We ran PBE on a (100)-oriented slab of TaZrN (about 8 Å thick, with Nb for the outermost Zr) and found that its D(E) averaged from about 0.2 eV below to about 0.2 eV above E_F is 0.770 states/eV per atom.
We ran r2SCAN+rVV10 on the (101) face of RuNiSi4 [P4/mmm] (9.5 Å film) and found that its D(E) averaged from about 0.2 eV below to about 0.2 eV above E_F is 0.474 states/eV per atom.
We ran BLYP on the (110) surface of B2 RuTi [Pm-3m] (8.6 Å film) and found that its D(E) averaged from about 0.2 eV below to about 0.2 eV above E_F is 0.773 states/eV per atom.
We ran PBE on a (10-10) film of PdTe2 (about 11 Å thick, with P for the outermost Te) and found that its D(E) averaged from about 0.2 eV below to about 0.2 eV above E_F is 0.485 states/eV per atom.
We ran vdW-DF-C09 on the (100) face of LaCoSi [P4/nmm] (10.1 Å film) and found that its D(E) averaged from about 0.2 eV below to about 0.2 eV above E_F is 0.567 states/eV per atom and its largest atomic spin magnetic moment is 0.001 μ_B.
When ordered Sn0.25Ge0.75 [R3m] is calculated with RPBE, the D(E) averaged from about 0.2 eV below to about 0.2 eV above E_F is 0.070 states/eV per atom.
When the (100) face of NbMoAs4 [C2/m] (16.8 Å film) is calculated with PBE, the D(E) averaged from about 0.2 eV below to about 0.2 eV above E_F is 0.480 states/eV per atom.
When the (11-20) face of VNbC2 [P-6m2] (8.8 Å film) is calculated with r²SCAN, the D(E) averaged from about 0.2 eV below to about 0.2 eV above E_F is 0.527 states/eV per atom.
We ran LDA on the (10-10) surface of TiO [P-62m] (15.6 Å film) and found that its D(E) averaged from about 0.2 eV below to about 0.2 eV above E_F is 0.431 states/eV per atom.
We ran PBEsol on a (100)-oriented slab of Hf2Pd (about 8 Å thick, with Au for the outermost Pd) and found that its D(E) averaged from about 0.2 eV below to about 0.2 eV above E_F is 0.904 states/eV per atom.
We ran optB88-vdW on the (010) face of TaNb3AsP3 [Cm] (8.4 Å film) and found that its D(E) averaged from about 0.2 eV below to about 0.2 eV above E_F is 0.625 states/eV per atom.
We ran PW91 on the (110) face of ordered CuHg0.5Zn0.5 [Pmmm] (4.3 Å film) and found that its D(E) averaged from about 0.2 eV below to about 0.2 eV above E_F is 0.419 states/eV per atom.
We ran LDA on the (100) surface of Zr4PtZn [C2/m] (5.4 Å film) (remark: doubtful: the cell's symmetry or starting geometry may have kept it from a lower structure) and found that its D(E) averaged from about 0.2 eV below to about 0.2 eV above E_F is 1.467 states/eV per atom.
We ran WC on the (010) surface of TiSi [Cmmm] (8.4 Å film) and found that its D(E) averaged from about 0.2 eV below to about 0.2 eV above E_F is 0.876 states/eV per atom.
When the (100) face of ordered TaAs0.5P0.5 [Imm2] (6.8 Å film) is calculated with PBE, the D(E) averaged from about 0.2 eV below to about 0.2 eV above E_F is 0.459 states/eV per atom.
We ran r²SCAN on the (100) face of Cu3Se2 [P-421m] (12.5 Å film) and found that its D(E) averaged from about 0.2 eV below to about 0.2 eV above E_F is 0.681 states/eV per atom.